Calculated properties

formula, case, functional, remark, result
α-cristobalite SiO2(101) with single silanols (one OH per surface Si) at 4.9 per nm², "reaction O-SiH2I* + H2O + H2O → O-SiH2(OH)* + HI + H2O (co-reactant's ligand exchange; following O-H* + SiH2I2 → O-SiH2I* + HI; the grafted Si is bonded to one O of the surface), surface supercell of 1.63 nm²", transition-state theory on ωB97M-V//r2SCAN+rVV10, r2SCAN+rVV10 missed its lab check on barriers; a higher saddle may lie on the way; the products lie above the transition state, log10 of the rate constant in s⁻¹ from an intermediate at 100 °C 6.8; log10 of the rate constant in s⁻¹ from an intermediate at 200 °C 8.4; log10 of the rate constant in s⁻¹ from an intermediate at 300 °C 9.4; log10 of the rate constant in s⁻¹ from an intermediate at 400 °C 10.1
"Si(100)-(2×1), with one H on each dimer atom", "reaction Si-H* + AlMe2(OiPr) → Si-AlMe(OiPr)* + CH4 (ligand exchange on a hydrogen-ended surface), 1.18 nm² cell", transition-state theory on HSE06-D3(BJ)//r2SCAN+rVV10, not checked against measurements, log10 k_ads→TS (k in s⁻¹) at 100 °C -2.2; log10 k_ads→TS (k in s⁻¹) at 200 °C 0.9; log10 k_ads→TS (k in s⁻¹) at 300 °C 3.0; log10 k_ads→TS (k in s⁻¹) at 400 °C 4.5
otherwise H-covered Si(001)-2×1, "reaction Si3H8(g) → SiH(SiH3)2* + H* (dissociative adsorption; SiH(SiH3)2 goes to the Ge atom and H to the Si atom) at the two atoms of one dimer (bare Si and bare Ge), 2.36 nm² cell", transition-state theory on rev-vdW-DF2//r2SCAN+rVV10, r2SCAN+rVV10 missed its lab check on barriers, log10 k_ads→TS (k in s⁻¹) at 800 °C 10.9; log10 k_ads→TS (k in s⁻¹) at 1000 °C 11.1